Calculated properties

With HSE, we obtain for ordered CdGe0.5Si0.5As2 in I-4 a calculated smallest direct gap of 0.924 eV.